With r2SCAN, we obtain for YMn4P2 (space group P42/mnm) a V/N of 15 A^3/atom. With r2SCAN, we obtain for KLiTmF5 (space group P21/c) an electric field gradient Vzz at K of -1.23 ×10²¹ V/m², an asymmetry parameter η of the K EFG tensor of 0.59, a K quadrupolar coupling magnitude of 1.79 MHz, a highest nuclear quadrupole resonance frequency of potassium of 0.948 MHz, an electric field gradient Vzz at Li of 0.099 ×10²¹ V/m² and an asymmetry parameter η of the Li EFG tensor of 0.36. Calculations on Tl₂AcSbTe₄ (space group P2/m) with r2SCAN+rVV10 yield an effective mass of electrons of 0.17 mₑ. Calculations on Tl₃BeF₅ (space group I4/mcm) with r2SCAN shifted to the HSE06 gap yield a refractive index at 589 nm (E ⊥ c) of 1.92 and an index of refraction along c at a wavelength of 589 nm of 1.90. Calculations on C₈H₂O₃Cl₂ (space group C2/c) with r2SCAN+rVV10 shifted to the HSE06 gap yield a refractive index (589 nm, 28° from c) of 1.53, a refractive index n at 29° from [100] (λ = 589 nm) of 2.11 and a nb(589 nm) of 2.22. Calculations on VFeRuZn (space group F4̄3m) with r2SCAN yield a bare intraband plasma frequency ħω_p of 2.30 eV, an energy of the lowest-lying plasmon of 7.66 eV, a solar absorptance of an opaque sample of 37 %, a luminous transmittance of a 10 nm thick film of 12 % and an average interband ε₂ between 800 and 2500 nm of 53. Calculations on HfSnTe₄ (space group Cmc2₁) with r2SCAN+rVV10 shifted to the HSE06 gap yield a refractive index n (λ → ∞) of 3.59, an optical permittivity ε_opt of 12.9, a 589 nm refractive index of 4.27, a birefringence in the long-wavelength limit of 0.597, a birefringence at a wavelength of 589 nm of 0.815 and a photon energy hν at the 1 per micron onset of direct absorption of 1.07 eV. With r2SCAN, we obtain for Ni₂Pt₃Zn₄ (space group C2/m) (remark: metallic, and in good metals electrons carry most of the heat) a Pugh's ratio B/G of 3.55, a longitudinal acoustic velocity of 4.38 km s⁻¹, a transverse acoustic velocity of 1.98 km s⁻¹, a Debye-averaged speed of sound of 2.23 km s⁻¹, a Debye temperature θD of 280 K and a minimal lattice thermal conductivity (k_min) of 0.82 W m-1 K-1. Calculations on Zr₂TiPdN (space group P4/mmm) with r2SCAN yield an interband imaginary permittivity ε″ at 0.5 eV of 33, an interband imaginary permittivity ε″ at 0.75 eV of 25, an interband imaginary permittivity ε″ at 1 eV of 23, an interband imaginary permittivity ε″ at 1.25 eV of 28, an interband imaginary permittivity ε″ at 1.5 eV of 22 and an interband imaginary permittivity ε″ at 2 eV of 17. Calculations on Hf₂TiNi₉ (space group P4/mmm) with r2SCAN yield an average interband ε₂ between 800 and 2500 nm of 21. Calculations on TiPd₂Pt (space group P4/mmm) with r2SCAN yield an E_f of -0.8 eV/atom. With r2SCAN, we obtain for Au5Al (space group C2/m) a stiffness matrix element C46 of 1.1 GPa.